Relaxed structures from a DFT study of the etch step *Ga + *AsH + HF(g) + NH3(g) → *Ga-F + *AsH-H + NH3(g) (HF splitting its H-F bond over Ga and AsH, with NH3 as the proton's relay) on GaAs(110), with one OH on each top Ga and one H on each top As

They can include metastable forms and reference structures, such as a clean host or a free molecule. Learned potentials proposed many of the starting structures, and made any amorphous part.

A slab (As30FGa30H25O12), relaxed in r2SCAN+rVV10 with the first 42 atoms held:
98
Lattice="11.9803 0 0 0 11.2952 0 0 0 27.5" pbc="T T F"
H 0.693 4.458 6.005
H 4.683 4.457 6.003
H 8.671 4.458 6
H 0.688 10.106 6.002
H 4.677 10.106 6
H 8.676 10.107 6.001
O 3.862 4.509 6.504
O 7.853 4.507 6.505
O 11.853 4.505 6.507
O 3.858 10.156 6.504
O 7.857 10.155 6.505
O 11.848 10.156 6.504
H 2.028 2.266 6.864
H 6.022 2.264 6.863
H 10.014 2.266 6.864
H 2.027 7.912 6.863
H 6.022 7.912 6.863
H 10.016 7.911 6.863
Ga 0.007 5.607 7.942
Ga 4 5.609 7.94
Ga 7.993 5.608 7.94
Ga 0.006 11.257 7.94
Ga 3.999 11.257 7.94
Ga 7.994 11.256 7.94
As 2.003 1.36 8.065
As 5.997 1.359 8.065
As 9.991 1.36 8.066
As 2.004 7.007 8.065
As 5.997 7.007 8.065
As 9.991 7.006 8.065
Ga 1.995 2.848 10.015
Ga 5.989 2.847 10.014
Ga 9.982 2.848 10.015
As 0 4.254 9.992
As 3.993 4.253 9.988
As 7.986 4.253 9.988
Ga 1.995 8.495 10.015
Ga 5.989 8.495 10.014
Ga 9.983 8.493 10.014
As -0.001 9.901 9.988
As 3.993 9.901 9.988
As 7.987 9.9 9.988
Ga 4.001 5.691 11.947
Ga 11.973 0.034 11.974
As 2.026 1.387 11.999
As 5.968 1.386 11.971
As 9.965 1.41 11.997
Ga 0.017 5.657 11.997
Ga 7.969 5.667 11.976
As 9.981 7.044 11.974
As 2.006 7.091 11.999
As 5.985 7.099 12.017
Ga 7.967 11.277 12.009
Ga 4.006 11.192 12.078
Ga 2.024 2.894 13.91
Ga 5.98 2.863 13.892
Ga 9.999 2.869 13.948
As 4.009 4.29 13.932
Ga 2.162 8.581 13.948
As 0.01 9.796 13.889
As 0.01 4.27 14.016
As 7.989 4.253 13.961
Ga 9.943 8.435 13.963
Ga 5.849 8.531 14.023
As 7.947 9.848 14.005
As 4.009 10.11 14.252
H 1.505 0.355 15.861
As 9.928 1.352 15.911
As 9.985 6.976 15.938
As 2.008 7.079 15.861
Ga 11.606 10.942 15.931
As 6.156 1.636 15.995
Ga 3.898 5.556 16.029
Ga 7.984 5.576 16.012
As 5.941 6.929 15.96
Ga 7.885 11.225 16.02
As 2.222 1.693 16.111
Ga 0.055 5.64 16.074
H 6.805 2.688 16.871
H 1.195 2.303 17.029
H 2.046 7.945 17.091
H 9.942 7.913 17.115
H 10.07 2.147 17.18
H 5.951 7.81 17.182
O 8.066 4.336 17.343
O 3.281 4.358 17.259
Ga 4.287 1.024 17.369
O 11.909 9.981 17.41
O 0.205 4.554 17.512
O 7.839 10.185 17.498
H 1.145 4.503 17.746
H 3.867 3.877 17.862
H 6.957 10.22 17.892
O 4.497 10.621 17.938
H 8.361 4.684 18.19
H 11.417 10.298 18.175
F 4.207 2.197 18.725
H 4.048 10.463 18.774

A slab (As30FGa30H28NO12), relaxed in r2SCAN+rVV10 with the first 42 atoms held:
102
Lattice="11.9803 0 0 0 11.2952 0 0 0 27.5" pbc="T T F"
H 0.693 4.458 6.005
H 4.683 4.457 6.003
H 8.671 4.458 6
H 0.688 10.106 6.002
H 4.677 10.106 6
H 8.676 10.107 6.001
O 3.862 4.509 6.504
O 7.853 4.507 6.505
O 11.853 4.505 6.507
O 3.858 10.156 6.504
O 7.857 10.155 6.505
O 11.848 10.156 6.504
H 2.028 2.266 6.864
H 6.022 2.264 6.863
H 10.014 2.266 6.864
H 2.027 7.912 6.863
H 6.022 7.912 6.863
H 10.016 7.911 6.863
Ga 0.007 5.607 7.942
Ga 4 5.609 7.94
Ga 7.993 5.608 7.94
Ga 0.006 11.257 7.94
Ga 3.999 11.257 7.94
Ga 7.994 11.256 7.94
As 2.003 1.36 8.065
As 5.997 1.359 8.065
As 9.991 1.36 8.066
As 2.004 7.007 8.065
As 5.997 7.007 8.065
As 9.991 7.006 8.065
Ga 1.995 2.848 10.015
Ga 5.989 2.847 10.014
Ga 9.982 2.848 10.015
As 0 4.254 9.992
As 3.993 4.253 9.988
As 7.986 4.253 9.988
Ga 1.995 8.495 10.015
Ga 5.989 8.495 10.014
Ga 9.983 8.493 10.014
As -0.001 9.901 9.988
As 3.993 9.901 9.988
As 7.987 9.9 9.988
Ga 7.989 0.01 11.981
As 1.999 1.408 11.967
As 5.988 1.411 11.996
As 9.989 1.419 11.999
Ga 7.981 5.639 12.003
Ga 4.002 5.658 11.987
Ga 11.97 5.663 11.989
As 1.999 7.063 12.001
As 5.991 7.071 11.997
As 9.973 7.061 11.984
Ga 0.002 11.291 11.993
Ga 3.993 11.281 12.017
Ga 1.974 2.893 13.888
Ga 5.999 2.819 13.99
Ga 9.983 2.833 13.995
As 4.008 4.24 13.978
As 7.987 4.246 14.02
As 11.959 4.276 13.995
Ga 2.004 8.47 14.002
Ga 5.984 8.504 13.978
Ga 9.991 8.493 13.954
As 0.007 9.884 13.99
As 7.99 9.887 13.96
As 3.983 9.908 14.057
As 1.948 1.438 15.799
As 5.987 1.319 15.943
As 9.981 1.311 15.935
As 6.014 7.028 15.926
As 10.005 7.04 15.916
Ga 4.063 5.571 16.028
As 2.037 6.955 15.954
Ga 0.036 11.249 16.028
Ga 7.985 11.191 16.008
Ga 3.908 0.027 16.094
Ga 0 5.618 16.059
Ga 8.018 5.637 16.053
H 1.855 2.362 16.975
H 6.049 2.227 17.143
H 9.95 2.211 17.142
H 5.994 7.941 17.122
H 9.991 7.962 17.103
H 2.055 7.868 17.151
O 7.987 9.931 17.313
H 4.167 3.637 17.455
O 11.939 4.529 17.533
O 8.222 4.561 17.505
O 0.228 10.199 17.488
O 3.586 10.256 17.528
O 4.27 4.593 17.55
H 1.17 10.132 17.701
H 11.032 4.44 17.848
H 7.395 4.434 17.98
H 8.181 10.277 18.189
H 3.635 10.83 18.306
F 3.674 1.786 18.562
H 1.376 3.795 18.771
H 2.977 2.52 18.932
H 2.856 4.373 19.155
N 2.217 3.597 19.323
H 1.961 3.582 20.303

A slab (As30FGa30H28NO12), relaxed in r2SCAN+rVV10 with the first 42 atoms held:
102
Lattice="11.9803 0 0 0 11.2952 0 0 0 27.5" pbc="T T F"
H 0.693 4.458 6.005
H 4.683 4.457 6.003
H 8.671 4.458 6
H 0.688 10.106 6.002
H 4.677 10.106 6
H 8.676 10.107 6.001
O 3.862 4.509 6.504
O 7.853 4.507 6.505
O 11.853 4.505 6.507
O 3.858 10.156 6.504
O 7.857 10.155 6.505
O 11.848 10.156 6.504
H 2.028 2.266 6.864
H 6.022 2.264 6.863
H 10.014 2.266 6.864
H 2.027 7.912 6.863
H 6.022 7.912 6.863
H 10.016 7.911 6.863
Ga 0.007 5.607 7.942
Ga 4 5.609 7.94
Ga 7.993 5.608 7.94
Ga 0.006 11.257 7.94
Ga 3.999 11.257 7.94
Ga 7.994 11.256 7.94
As 2.003 1.36 8.065
As 5.997 1.359 8.065
As 9.991 1.36 8.066
As 2.004 7.007 8.065
As 5.997 7.007 8.065
As 9.991 7.006 8.065
Ga 1.995 2.848 10.015
Ga 5.989 2.847 10.014
Ga 9.982 2.848 10.015
As 0 4.254 9.992
As 3.993 4.253 9.988
As 7.986 4.253 9.988
Ga 1.995 8.495 10.015
Ga 5.989 8.495 10.014
Ga 9.983 8.493 10.014
As -0.001 9.901 9.988
As 3.993 9.901 9.988
As 7.987 9.9 9.988
As 1.995 1.393 11.947
As 5.998 1.408 11.996
As 9.977 1.41 11.998
Ga 7.985 5.645 11.997
Ga 4.01 5.669 11.983
Ga 11.963 5.668 11.988
As 1.996 7.068 11.99
As 5.998 7.075 12
As 9.974 7.073 12.001
Ga 4.007 11.29 12.002
Ga 7.988 11.273 12.008
Ga 11.964 11.288 12.003
Ga 1.991 2.921 13.823
Ga 1.999 8.536 13.942
Ga 5.986 2.817 13.989
Ga 9.993 2.829 13.985
As 7.986 4.222 13.988
As 4.012 4.264 13.975
As 11.963 4.28 13.987
Ga 9.998 8.444 14.027
Ga 5.975 8.454 14.021
As 7.989 9.848 14.009
As 4.007 9.91 14.028
As 11.964 9.904 14.03
As 1.998 1.478 15.719
As 9.976 1.342 15.948
As 1.996 7.073 15.874
Ga 0.062 0.048 16.031
Ga 3.912 0.025 16.044
As 5.981 1.333 15.952
Ga 7.98 5.54 16.036
Ga 3.905 5.581 16.049
As 5.963 6.936 15.97
As 10.006 6.926 15.984
Ga 7.979 11.206 16.029
Ga 0.081 5.575 16.088
H 2.005 2.448 16.856
H 6.037 2.258 17.138
H 9.941 2.279 17.127
H 2.04 7.957 17.09
H 5.989 7.865 17.154
H 9.965 7.861 17.164
O 7.982 9.96 17.349
O 7.952 4.283 17.351
O 0.411 4.482 17.508
O 3.393 4.611 17.504
O 3.532 10.282 17.493
O 0.356 10.534 17.639
H 3.87 3.803 17.73
H 1.371 4.543 17.667
H 1.29 10.266 17.672
H 7.999 4.656 18.236
H 7.974 10.333 18.235
H 3.63 10.862 18.262
F 3.561 1.699 18.687
H 0.7 2.627 18.719
H 0.722 0.972 18.811
H 2.538 1.781 18.926
N 1.142 1.83 19.18
H 0.927 1.887 20.169

A slab (As30FGa30H28NO12), relaxed in r2SCAN+rVV10 with the first 42 atoms held:
102
Lattice="11.9803 0 0 0 11.2952 0 0 0 27.5" pbc="T T F"
H 0.693 4.458 6.005
H 4.683 4.457 6.003
H 8.671 4.458 6
H 0.688 10.106 6.002
H 4.677 10.106 6
H 8.676 10.107 6.001
O 3.862 4.509 6.504
O 7.853 4.507 6.505
O 11.853 4.505 6.507
O 3.858 10.156 6.504
O 7.857 10.155 6.505
O 11.848 10.156 6.504
H 2.028 2.266 6.864
H 6.022 2.264 6.863
H 10.014 2.266 6.864
H 2.027 7.912 6.863
H 6.022 7.912 6.863
H 10.016 7.911 6.863
Ga 0.007 5.607 7.942
Ga 4 5.609 7.94
Ga 7.993 5.608 7.94
Ga 0.006 11.257 7.94
Ga 3.999 11.257 7.94
Ga 7.994 11.256 7.94
As 2.003 1.36 8.065
As 5.997 1.359 8.065
As 9.991 1.36 8.066
As 2.004 7.007 8.065
As 5.997 7.007 8.065
As 9.991 7.006 8.065
Ga 1.995 2.848 10.015
Ga 5.989 2.847 10.014
Ga 9.982 2.848 10.015
As 0 4.254 9.992
As 3.993 4.253 9.988
As 7.986 4.253 9.988
Ga 1.995 8.495 10.015
Ga 5.989 8.495 10.014
Ga 9.983 8.493 10.014
As -0.001 9.901 9.988
As 3.993 9.901 9.988
As 7.987 9.9 9.988
Ga 4.002 0.003 11.989
Ga 11.968 0 11.997
As 1.994 1.403 11.979
As 5.996 1.412 11.995
As 9.976 1.415 11.987
Ga 3.996 5.643 12.001
Ga 0.008 5.658 11.993
Ga 7.978 5.665 11.978
As 2.002 7.071 11.991
As 5.984 7.07 11.996
As 9.985 7.064 12
Ga 7.986 11.277 12.009
Ga 9.989 2.9 13.921
Ga 2.002 8.536 13.944
Ga 1.992 2.822 13.955
Ga 5.995 2.825 13.987
As 3.991 4.232 14.004
As 0.021 4.269 13.996
As 7.971 4.258 13.965
Ga 5.975 8.47 13.999
Ga 9.985 8.458 14.009
As 4.008 9.912 13.993
As 7.986 9.873 14.026
As 11.962 9.902 14.013
As 2.015 1.333 15.896
As 5.999 1.341 15.947
As 9.983 1.45 15.858
As 5.963 6.956 15.949
As 1.988 7.088 15.887
Ga 8.043 -0.001 16.033
Ga 11.944 0.024 16.019
Ga 3.906 5.611 16.039
Ga 7.977 5.555 16.025
As 10.001 6.935 15.962
Ga 0.074 5.587 16.079
Ga 4.007 11.213 16.075
H 2.019 2.304 17.041
H 6.048 2.259 17.14
H 9.97 2.344 17.067
H 5.93 7.88 17.138
H 2.034 7.988 17.091
H 9.962 7.856 17.154
O 7.913 4.302 17.341
O 4.107 9.96 17.374
O 0.313 4.489 17.504
O 3.451 4.616 17.497
O 8.427 10.277 17.497
O 11.815 10.406 17.601
H 1.258 4.502 17.722
H 4.082 3.939 17.764
H 10.882 10.234 17.795
H 7.645 9.952 17.953
H 8.154 4.642 18.208
H 3.982 10.44 18.206
F 3.581 0.993 18.831
H 0.675 0.297 18.885
H 2.563 1.018 19.084
H 0.753 1.921 19.162
N 1.18 1.031 19.4
H 1.033 0.879 20.391

A slab (As30FGa30H25O12), relaxed in r2SCAN+rVV10 with the first 42 atoms held:
98
Lattice="11.9803 0 0 0 11.2952 0 0 0 27.5" pbc="T T F"
H 0.693 4.458 6.005
H 4.683 4.457 6.003
H 8.671 4.458 6
H 0.688 10.106 6.002
H 4.677 10.106 6
H 8.676 10.107 6.001
O 3.862 4.509 6.504
O 7.853 4.507 6.505
O 11.853 4.505 6.507
O 3.858 10.156 6.504
O 7.857 10.155 6.505
O 11.848 10.156 6.504
H 2.028 2.266 6.864
H 6.022 2.264 6.863
H 10.014 2.266 6.864
H 2.027 7.912 6.863
H 6.022 7.912 6.863
H 10.016 7.911 6.863
Ga 0.007 5.607 7.942
Ga 4 5.609 7.94
Ga 7.993 5.608 7.94
Ga 0.006 11.257 7.94
Ga 3.999 11.257 7.94
Ga 7.994 11.256 7.94
As 2.003 1.36 8.065
As 5.997 1.359 8.065
As 9.991 1.36 8.066
As 2.004 7.007 8.065
As 5.997 7.007 8.065
As 9.991 7.006 8.065
Ga 1.995 2.848 10.015
Ga 5.989 2.847 10.014
Ga 9.982 2.848 10.015
As 0 4.254 9.992
As 3.993 4.253 9.988
As 7.986 4.253 9.988
Ga 1.995 8.495 10.015
Ga 5.989 8.495 10.014
Ga 9.983 8.493 10.014
As -0.001 9.901 9.988
As 3.993 9.901 9.988
As 7.987 9.9 9.988
Ga 11.947 0.002 11.998
As 2.021 1.346 11.959
As 5.978 1.385 11.965
As 9.965 1.409 11.986
Ga 4.003 5.691 11.964
Ga 7.977 5.663 11.985
Ga 11.979 5.677 11.985
As 2.003 7.089 12.001
As 5.992 7.096 12.019
As 9.976 7.071 11.999
Ga 7.979 11.267 12.018
Ga 4.036 11.183 12.086
Ga 1.992 3.078 13.619
Ga 5.976 2.833 13.904
Ga 2.13 8.61 13.927
Ga 9.969 2.818 13.968
As 7.978 4.238 13.964
As 4.02 4.298 14.005
As 11.939 4.281 14.022
Ga 5.873 8.538 14.02
Ga 9.988 8.47 14.005
As 0.021 9.868 13.968
As 7.967 9.852 14.017
As 4.015 10.092 14.249
H 2.297 1.59 15.065
As 9.973 1.335 15.919
As 5.962 6.953 15.95
As 9.993 6.954 15.948
As 2.002 7.119 15.851
As 6.121 1.584 15.987
Ga 7.983 5.565 16.013
Ga 7.933 11.24 16.032
Ga 0.084 5.648 16.1
Ga 3.898 5.625 16.112
Ga 11.855 11.087 16.062
As 1.982 1.093 16.479
H 6.71 2.66 16.877
H 1.493 2.426 17.003
H 9.999 2.242 17.12
H 9.947 7.868 17.14
H 1.995 7.988 17.08
H 5.991 7.847 17.163
O 8.016 4.324 17.342
Ga 4.308 0.875 17.402
O 11.68 9.91 17.426
O 0.314 4.519 17.486
O 3.329 4.618 17.497
O 7.887 10.191 17.503
H 1.252 4.548 17.742
H 3.864 3.903 17.876
H 6.999 10.223 17.89
H 10.889 10.076 17.951
O 4.805 10.56 18.062
H 8.171 4.686 18.219
F 4.157 2.156 18.655
H 4.414 10.374 18.921
